Simulation summary

Compound  Symmetry  System  Method  Remark  Result  experimental value
hexagonal CrIr₂  #189  -  HSE06  doubtful: it includes the strain energy of another functional's geometry  E_form 0.24 eV/atom  -
β-OsP4  P-1  (001) surface, 11.7 Å film  HSE06  -  calculated electronic band gap 0.97 eV  bulk OsP4 (h, triclinic, P-1): band gap 0.6 eV (powder, 450 to 500 K, thermal gap, twice the resistivity activation energy, resistivity vs temperature)
tetragonal Ta₃S₂  #139  Hf substitutional on Ta (10-fold site), 1 in every 15 substituted  LDA  -  electronic DOS in a window of about ±0.4 eV centered on the Fermi energy 0.530 states/eV per atom  -
tetragonal NbIr  #123  Rh substitutional on Nb, doped with 25% rhodium  r2SCAN  -  electronic DOS in a window of about ±0.4 eV centered on the Fermi energy 0.538 states/eV per atom  -
tetragonal Ti₂WAl  #123  -  PET-MAD-S 1.6 (machine-learned potential)  -  lowest Γ-point phonon frequency excluding acoustic modes (imaginary reported as negative) 176.7 1/cm  -
tetragonal CaMgIn (100) surface  #129  film thickness 4.4 Å  HSE06  -  electronic DOS in a window of about ±0.2 eV centered on the Fermi energy 0.606 states/eV per atom  -
MnFeS2  P-4m2  sheet, 2 layers  PBEsol+DMFT  -  long-time d-shell moment in the paramagnet (maximum over sites) 2.645 Bohr magnetons; largest instantaneous d-shell magnetic moment 3.135 Bohr magnetons  -
tetragonal NdZnAsO (100) surface  #129  film thickness 4.0 Å  EV93  -  E_vac − E_VBM 3.80 eV  -
monoclinic ordered Ge₀.₈Si₀.₂  #12  -  PET-MAD-S 1.6 (machine-learned potential)  -  volume per atom 22.3 A^3/atom  -
tetragonal MoCoNi₂ (100) surface  #139  film thickness 5.2 Å  PBEsol  -  surface energy per unit area 3.14 J m⁻²  -
tetragonal TiW₂Mn  #129  -  HSE06  -  electronic DOS in a window of about ±0.4 eV centered on the Fermi energy 0.435 states/eV per atom  -
rhombohedral Ag₇In₆ (101̄1) surface  #166  film thickness 4.8 Å  HSE06  doubtful: it includes the strain energy of another functional's geometry  surface energy per unit area 0.66 J m⁻²  -
tetragonal ZrIn₃ (100) surface  #139  film thickness 8.4 Å  MS-B86bl  -  electronic DOS in a window of about ±0.2 eV centered on the Fermi energy 0.759 states/eV per atom  -
Nb3Ru  Immm  (100) surface, 9.6 Å film  r2SCAN+SOC  doubtful: it includes the strain energy of another functional's geometry  surface energy per unit area 2.86 J m⁻²  -
orthorhombic SnPbGe₄Si₁₀  #38  -  r2SCAN  doubtful  me* 0.24 m_0  -
orthorhombic Zr₄TiZn (100) surface  #65  film thickness 10.8 Å  HISS  -  electronic DOS in a window of about ±0.2 eV centered on the Fermi energy 0.930 states/eV per atom  -